Relaxed structures from a DFT study of interstitial Cu at the Al core of the perfect 60° dislocation in AlAs (F-43m)

They can include metastable forms and reference structures, such as a clean host or a free molecule. Learned potentials proposed many of the starting structures, and made any amorphous part.

The defect in the dipole's cell (Al288As288Cu, charge +3, net moment 2 μB), relaxed in r2SCAN:
577
Lattice="18.933 -19.7561 -0.9002 22.6942 19.7561 0.4501 0 0 16.0645" pbc="T T T"
As 24.77 -0.439 -0.255
As 23.01 -3.705 -0.007
Al 18.327 -2.867 -0.019
Al 25.314 -2.861 -0.003
Cu 31.402 -0.683 0.049
Al 23.188 -6.166 0.126
As 16.079 -3.737 0.077
As 30.367 -3.213 0.141
As 20.674 -16.868 0.205
Al 23.04 -16.022 0.201
As 23.209 -13.555 0.229
Al 25.565 -12.751 0.244
As 25.628 -10.256 0.218
Al 20.942 -9.448 0.214
As 20.879 -6.987 0.151
As 27.987 -6.869 0.185
Al 16.266 -6.191 0.219
Al 30.34 -5.975 0.244
Al 16.178 -16.036 0.262
As 16.303 -13.59 0.323
Al 18.604 -12.739 0.26
As 18.637 -10.283 0.262
Al 27.971 -9.412 0.257
As 11.168 -0.687 0.346
Al 14.073 -9.516 0.377
As 14.017 -7.088 0.374
Al 11.629 -3.077 0.404
Al 33.027 -2.821 0.431
As 11.78 -10.313 0.509
Al 9.451 -6.402 0.618
As 40.493 -0.434 0.603
Al 36.197 0.47 0.606
As 7.134 -7.076 0.725
As 9.443 -4.008 0.745
As 33.848 -0.457 0.689
As 36.561 2.886 0.778
Al 5.152 -2.851 0.868
Al 34.487 7.033 0.901
Al 8.157 0.364 1.004
Al 1.236 0.453 1.045
Al 32.157 3.958 0.976
As 32.166 6.35 1.006
As 5.747 -0.431 1.055
As 8.853 2.765 1.125
As 29.886 3.169 1.116
Al 29.839 10.264 1.106
As 11.329 6.033 1.247
Al 27.578 7.064 1.187
As 13.673 9.474 1.249
As 27.54 9.488 1.203
Al 11.347 3.498 1.269
As 25.319 6.19 1.308
Al 13.664 6.954 1.31
As 20.681 9.452 1.333
Al 16.026 10.281 1.314
Al 22.988 10.291 1.302
As 23.045 12.749 1.327
As 16.094 12.768 1.312
Al 18.457 13.568 1.349
Al 25.349 13.601 1.282
As 16.248 2.86 1.448
Al 25.445 3.75 1.373
As 18.41 6.163 1.378
Al 20.722 6.991 1.367
As 18.665 16.036 1.406
As 25.531 16.059 1.36
Al 21.045 16.887 1.41
As 23.206 2.863 1.474
Al 18.563 3.701 1.471
As 14.426 -0.502 1.603
Al 30.24 0.848 1.599
As 21.337 -0.435 1.733
Al 16.683 0.416 1.656
Al 23.599 0.429 1.724
As 28.174 -0.325 1.786
As 19.507 -3.71 2.01
As 26.612 -3.639 2.045
Al 21.789 -2.873 1.972
As 24.403 -6.965 2.147
Al 14.93 -2.912 2.078
Al 28.93 -2.692 2.115
Al 19.564 -16.027 2.222
Al 22.056 -12.731 2.237
As 22.109 -10.264 2.223
Al 24.437 -9.443 2.217
As 17.418 -7.011 2.227
Al 19.702 -6.168 2.151
Al 26.726 -6.116 2.177
As 17.235 -16.9 2.262
As 19.73 -13.568 2.261
Al 15.189 -12.759 2.344
As 29.122 -10.304 2.282
Al 17.489 -9.465 2.275
As 31.484 -6.86 2.284
As 15.204 -10.32 2.374
Al 12.871 -6.33 2.4
Al 33.876 -6.146 2.42
As 12.768 -3.908 2.372
Al 10.626 -9.556 2.539
As 34.049 -3.668 2.492
Al 36.489 -2.872 2.521
As 10.598 -7.15 2.6
Al 39.439 0.427 2.632
Al 32.666 0.627 2.572
As 37.062 -0.448 2.658
Al 6.038 -6.24 2.755
Al 8.407 -3.147 2.78
Al 35.499 3.761 2.804
As 6.103 -3.8 2.857
As 33.2 3.005 2.909
As 35.584 6.189 2.884
As 2.317 -0.412 3.046
Al 31.022 7.095 3.042
As 8.896 -0.734 3.071
Al 4.689 0.454 3.067
As 5.246 2.881 3.106
Al 7.668 3.645 3.129
As 30.992 9.502 3.095
Al 28.745 3.9 3.168
As 7.786 6.134 3.156
As 28.731 6.308 3.186
Al 10.153 6.925 3.232
Al 12.505 10.349 3.235
Al 26.407 10.303 3.226
As 12.659 2.794 3.332
As 14.886 6.156 3.34
Al 24.168 7.012 3.323
As 17.196 9.456 3.33
As 24.121 9.46 3.303
Al 19.529 10.275 3.343
As 26.431 12.742 3.275
Al 21.927 13.58 3.346
As 26.572 2.93 3.402
Al 15.011 3.681 3.423
As 21.885 6.165 3.38
Al 17.223 6.982 3.375
As 19.597 12.742 3.355
As 22.138 16.04 3.409
Al 24.475 16.913 3.386
Al 13.228 0.398 3.523
As 19.761 2.867 3.501
Al 22.043 3.711 3.471
As 17.876 -0.434 3.707
Al 20.148 0.423 3.707
As 24.797 -0.424 3.775
Al 27.006 0.537 3.75
As 11.156 -0.831 3.901
As 23.014 -3.7 4.008
Al 18.334 -2.868 4
Al 25.32 -2.853 4.015
Al 23.189 -6.163 4.141
As 16.091 -3.745 4.097
As 20.673 -16.87 4.221
Al 23.039 -16.026 4.217
As 23.205 -13.56 4.244
As 25.618 -10.27 4.233
Al 20.939 -9.45 4.229
As 20.88 -6.986 4.166
As 27.966 -6.91 4.202
Al 16.266 -6.197 4.237
As 30.336 -3.411 4.164
Al 16.136 -16.056 4.275
As 16.291 -13.604 4.337
Al 25.559 -12.761 4.258
Al 18.594 -12.746 4.275
As 18.633 -10.287 4.278
Al 27.957 -9.429 4.274
Al 30.295 -5.976 4.264
Al 14.071 -9.515 4.397
As 14.014 -7.086 4.401
Al 11.608 -3.183 4.399
As 11.779 -10.32 4.524
Al 32.868 -2.758 4.466
Al 9.444 -6.418 4.632
As 40.506 -0.443 4.624
Al 35.93 0.444 4.639
As 7.126 -7.081 4.742
As 33.491 -0.346 4.653
As 9.405 -4.026 4.757
As 36.515 2.85 4.79
Al 5.158 -2.854 4.896
Al 34.486 7.024 4.913
Al 32.18 3.911 4.963
As 32.172 6.315 5.014
As 5.749 -0.428 5.087
Al 8.15 0.386 5.105
Al 1.239 0.452 5.059
As 8.854 2.778 5.147
As 29.92 3.098 5.119
Al 29.836 10.262 5.124
Al 27.571 7.079 5.208
As 27.534 9.498 5.223
Al 11.353 3.513 5.308
As 11.327 6.041 5.265
As 25.316 6.196 5.332
Al 13.664 6.958 5.327
As 13.671 9.476 5.263
Al 16.024 10.281 5.331
Al 22.99 10.291 5.321
As 23.046 12.75 5.346
As 16.094 12.765 5.332
Al 25.353 13.597 5.304
Al 25.435 3.757 5.411
As 18.411 6.163 5.396
Al 20.723 6.991 5.386
As 20.682 9.453 5.351
Al 18.455 13.568 5.366
As 18.665 16.033 5.425
As 25.535 16.056 5.383
Al 21.042 16.882 5.426
As 16.249 2.858 5.466
As 23.2 2.864 5.497
Al 18.566 3.7 5.489
As 14.393 -0.509 5.604
Al 16.658 0.41 5.666
Al 23.6 0.429 5.74
As 21.34 -0.436 5.751
As 28.243 -0.362 5.773
As 19.511 -3.71 6.029
Al 21.792 -2.873 5.989
As 26.609 -3.648 6.061
Al 14.918 -2.918 6.077
Al 28.95 -2.757 6.116
Al 30.216 0.926 6.113
Al 19.551 -16.031 6.233
As 22.104 -10.268 6.239
Al 24.432 -9.449 6.232
As 17.421 -7.01 6.244
As 24.396 -6.971 6.163
Al 19.704 -6.167 6.167
Al 26.72 -6.128 6.188
As 17.22 -16.905 6.268
As 19.725 -13.572 6.276
Al 22.05 -12.735 6.252
As 29.12 -10.308 6.298
Al 17.492 -9.463 6.292
As 31.477 -6.875 6.29
Al 15.195 -12.755 6.359
As 15.21 -10.319 6.389
Al 12.863 -6.308 6.421
Al 33.862 -6.132 6.426
As 12.747 -3.879 6.407
As 34.03 -3.65 6.466
Al 36.469 -2.867 6.529
Al 10.628 -9.555 6.553
As 10.597 -7.147 6.616
As 37.021 -0.442 6.62
Al 39.405 0.424 6.621
Al 6.047 -6.233 6.775
Al 8.441 -3.115 6.81
Al 32.647 0.689 6.766
Al 35.52 3.778 6.822
As 6.134 -3.791 6.877
As 33.23 3.05 6.946
As 35.593 6.202 6.902
Al 31.032 7.086 7.045
As 9.084 -0.745 7.073
As 2.304 -0.411 7.063
Al 4.669 0.456 7.088
As 5.243 2.88 7.123
Al 28.767 3.911 7.144
As 30.996 9.496 7.107
Al 7.666 3.652 7.153
As 7.784 6.136 7.174
As 28.736 6.314 7.195
As 12.665 2.758 7.342
Al 10.152 6.927 7.253
Al 24.171 7.016 7.345
As 17.193 9.455 7.347
As 24.124 9.463 7.324
Al 12.504 10.349 7.254
Al 26.414 10.297 7.256
As 26.442 12.74 7.298
As 26.601 2.907 7.407
Al 15.001 3.672 7.436
As 14.883 6.151 7.355
As 21.888 6.165 7.4
Al 17.219 6.981 7.391
Al 19.525 10.275 7.358
As 19.593 12.742 7.372
Al 21.923 13.579 7.363
As 22.132 16.038 7.427
Al 24.466 16.913 7.401
Al 13.186 0.324 7.548
As 19.762 2.867 7.521
Al 22.045 3.711 7.494
As 17.869 -0.432 7.715
Al 20.146 0.422 7.72
Al 27.02 0.493 7.731
As 24.799 -0.432 7.783
As 23.012 -3.703 8.025
Al 18.327 -2.867 8.013
Al 25.319 -2.862 8.028
As 16.079 -3.737 8.109
As 20.665 -16.871 8.234
Al 23.033 -16.027 8.231
As 25.617 -10.271 8.25
Al 20.938 -9.451 8.245
As 20.878 -6.988 8.183
As 27.967 -6.911 8.216
Al 23.186 -6.167 8.157
As 30.352 -3.417 8.183
Al 16.144 -16.055 8.291
As 23.201 -13.561 8.26
Al 25.557 -12.761 8.275
Al 18.595 -12.746 8.291
As 18.634 -10.288 8.294
Al 27.957 -9.43 8.288
Al 16.266 -6.191 8.251
Al 30.303 -5.985 8.273
As 16.294 -13.602 8.354
Al 14.073 -9.517 8.409
As 14.017 -7.089 8.406
Al 11.629 -3.079 8.436
As 11.171 -0.69 8.377
As 11.78 -10.316 8.54
Al 32.898 -2.769 8.469
As 40.476 -0.435 8.627
Al 9.451 -6.404 8.65
As 33.622 -0.385 8.7
Al 35.994 0.431 8.651
As 7.135 -7.082 8.759
As 9.443 -4.01 8.777
As 36.532 2.849 8.806
Al 5.153 -2.852 8.9
Al 34.488 7.029 8.927
Al 8.157 0.363 9.037
Al 32.184 3.937 8.978
As 32.171 6.334 9.036
As 5.749 -0.433 9.086
Al 1.223 0.451 9.073
As 29.92 3.113 9.121
Al 29.842 10.257 9.139
As 8.853 2.764 9.157
Al 27.594 7.042 9.242
As 27.546 9.471 9.249
Al 11.346 3.496 9.301
As 11.328 6.031 9.278
As 25.327 6.188 9.347
Al 13.662 6.955 9.341
As 13.67 9.471 9.28
Al 16.02 10.287 9.345
Al 22.986 10.29 9.337
As 16.086 12.774 9.341
Al 25.349 13.6 9.315
Al 25.461 3.748 9.414
As 18.409 6.163 9.411
Al 20.72 6.992 9.401
As 20.68 9.452 9.365
As 23.045 12.748 9.36
Al 18.448 13.572 9.38
As 18.653 16.039 9.434
As 25.533 16.057 9.391
Al 21.033 16.886 9.441
As 16.246 2.861 9.481
As 23.218 2.863 9.513
Al 18.562 3.701 9.504
As 14.425 -0.503 9.636
Al 16.681 0.416 9.689
As 21.344 -0.433 9.765
As 28.244 -0.368 9.778
Al 23.61 0.427 9.752
As 19.508 -3.709 10.042
Al 21.79 -2.872 10.003
Al 30.259 0.886 9.958
As 26.609 -3.652 10.076
Al 14.93 -2.913 10.11
Al 28.949 -2.761 10.118
Al 24.432 -9.449 10.248
As 24.396 -6.972 10.179
Al 19.703 -6.166 10.184
Al 26.721 -6.131 10.2
As 17.226 -16.903 10.288
Al 19.556 -16.029 10.251
As 19.726 -13.571 10.293
Al 22.052 -12.734 10.269
As 22.105 -10.267 10.255
As 29.12 -10.312 10.313
Al 17.492 -9.462 10.307
As 17.42 -7.009 10.259
As 31.477 -6.878 10.309
Al 15.197 -12.75 10.374
As 15.209 -10.314 10.406
Al 12.87 -6.333 10.432
Al 33.862 -6.136 10.444
As 12.767 -3.911 10.405
As 34.027 -3.652 10.493
Al 36.47 -2.872 10.548
Al 10.625 -9.561 10.57
As 10.597 -7.155 10.632
As 37.033 -0.447 10.658
Al 39.416 0.425 10.65
Al 32.653 0.696 10.703
Al 6.038 -6.242 10.786
Al 8.407 -3.148 10.812
Al 35.526 3.783 10.826
As 6.103 -3.802 10.889
As 35.595 6.206 10.916
As 33.237 3.051 10.953
As 8.895 -0.735 11.103
As 2.319 -0.411 11.068
Al 4.689 0.454 11.095
As 5.244 2.88 11.135
Al 31.031 7.081 11.071
As 30.993 9.489 11.128
Al 7.667 3.643 11.16
Al 28.816 3.817 11.216
As 7.785 6.13 11.188
As 28.759 6.242 11.235
Al 10.152 6.922 11.264
As 24.121 9.458 11.336
Al 12.504 10.346 11.269
Al 26.407 10.301 11.26
As 26.432 12.74 11.308
As 12.657 2.794 11.365
As 26.608 2.913 11.433
As 14.883 6.157 11.373
As 21.885 6.164 11.412
Al 17.221 6.983 11.406
Al 24.168 7.009 11.356
As 17.194 9.456 11.358
Al 19.526 10.275 11.373
As 19.596 12.741 11.381
Al 21.926 13.58 11.375
As 22.139 16.039 11.433
Al 24.475 16.914 11.414
As 19.762 2.866 11.532
Al 15.009 3.682 11.455
Al 22.044 3.711 11.501
Al 13.227 0.399 11.557
As 17.876 -0.434 11.738
Al 20.148 0.423 11.736
Al 27.035 0.511 11.736
As 24.814 -0.429 11.798
As 11.157 -0.834 11.928
As 23.01 -3.701 12.039
Al 18.334 -2.868 12.031
Al 25.316 -2.861 12.038
As 16.09 -3.745 12.129
As 20.676 -16.869 12.248
Al 23.04 -16.025 12.246
As 20.88 -6.986 12.199
As 27.966 -6.912 12.23
Al 23.189 -6.165 12.173
As 30.335 -3.418 12.201
Al 16.151 -16.05 12.308
As 23.205 -13.56 12.275
Al 25.56 -12.761 12.289
Al 18.598 -12.744 12.308
As 18.635 -10.285 12.31
As 25.618 -10.271 12.265
Al 20.941 -9.45 12.262
Al 27.958 -9.431 12.302
Al 16.266 -6.198 12.269
Al 30.296 -5.983 12.283
As 16.296 -13.599 12.369
Al 14.07 -9.516 12.429
As 14.013 -7.087 12.433
Al 11.608 -3.185 12.432
Al 32.868 -2.786 12.488
As 11.777 -10.321 12.558
As 40.518 -0.443 12.63
Al 9.443 -6.421 12.664
As 33.545 -0.367 12.696
Al 35.993 0.453 12.667
As 7.125 -7.084 12.773
As 9.405 -4.029 12.789
As 36.527 2.863 12.822
Al 5.158 -2.853 12.927
Al 34.487 7.023 12.944
Al 32.195 3.914 12.989
As 5.746 -0.427 13.117
Al 8.148 0.386 13.135
Al 1.247 0.452 13.08
As 32.17 6.313 13.058
As 8.853 2.778 13.179
As 29.995 2.952 13.215
Al 27.576 7.064 13.227
As 27.536 9.486 13.25
Al 29.835 10.258 13.153
Al 11.353 3.513 13.341
As 11.326 6.042 13.298
As 13.67 9.477 13.299
As 16.097 12.761 13.348
Al 25.35 13.601 13.333
Al 25.446 3.742 13.434
As 18.408 6.162 13.426
As 25.32 6.184 13.358
Al 13.664 6.958 13.362
Al 20.72 6.991 13.416
As 20.68 9.453 13.381
Al 16.025 10.278 13.359
Al 22.987 10.291 13.351
As 23.045 12.751 13.376
Al 18.458 13.564 13.392
As 18.674 16.029 13.44
As 25.534 16.06 13.412
As 16.247 2.858 13.497
As 23.205 2.862 13.522
Al 18.563 3.699 13.518
Al 21.049 16.882 13.45
As 14.392 -0.508 13.636
Al 16.658 0.41 13.697
As 21.34 -0.436 13.777
As 28.23 -0.344 13.802
Al 23.601 0.427 13.757
Al 21.791 -2.873 14.02
As 19.51 -3.71 14.061
As 26.601 -3.646 14.091
Al 14.918 -2.917 14.109
Al 28.924 -2.723 14.117
As 24.401 -6.968 14.197
Al 19.704 -6.167 14.2
Al 26.725 -6.121 14.213
As 17.239 -16.898 14.3
Al 19.567 -16.026 14.265
As 19.732 -13.568 14.309
Al 22.057 -12.731 14.285
As 22.109 -10.264 14.272
As 29.122 -10.3 14.331
Al 17.493 -9.462 14.324
Al 24.437 -9.445 14.264
As 17.421 -7.009 14.277
As 31.488 -6.856 14.319
Al 15.201 -12.752 14.391
As 15.21 -10.317 14.421
As 12.746 -3.879 14.44
Al 30.224 0.81 14.402
Al 12.862 -6.308 14.453
Al 33.885 -6.153 14.451
As 34.07 -3.676 14.467
Al 10.626 -9.555 14.586
As 10.596 -7.148 14.649
Al 36.507 -2.878 14.554
As 37.098 -0.455 14.627
Al 39.464 0.426 14.642
Al 6.046 -6.231 14.804
Al 8.44 -3.115 14.841
Al 32.971 0.713 14.802
As 6.133 -3.789 14.909
Al 35.547 3.791 14.854
As 35.594 6.21 14.937
As 33.231 3.09 15.004
As 9.081 -0.744 15.104
As 2.304 -0.408 15.092
Al 4.67 0.457 15.12
Al 31.024 7.092 15.079
As 30.993 9.5 15.14
As 5.244 2.883 15.154
Al 7.667 3.654 15.185
Al 28.773 3.895 15.162
As 7.786 6.14 15.206
As 28.735 6.302 15.215
Al 10.154 6.93 15.286
Al 26.41 10.303 15.275
Al 12.506 10.352 15.291
As 26.439 12.745 15.324
As 12.666 2.759 15.375
As 26.6 2.902 15.437
As 14.884 6.151 15.388
As 21.886 6.164 15.427
Al 17.22 6.98 15.423
Al 24.169 7.013 15.369
As 17.194 9.455 15.377
As 24.122 9.462 15.351
Al 19.526 10.274 15.39
As 19.595 12.741 15.402
Al 21.924 13.58 15.393
Al 24.467 16.916 15.432
As 19.76 2.866 15.549
Al 15.001 3.671 15.469
Al 22.041 3.709 15.518
As 22.133 16.041 15.456
Al 13.184 0.324 15.581
As 17.87 -0.433 15.746
Al 20.147 0.422 15.749
Al 26.984 0.483 15.771
